Calculated properties

Task: estimate the r2SCAN meta-GGA result for hexagonal AgYSi (P-62m).
Answer: states at the Fermi level 0.13 per eV per atom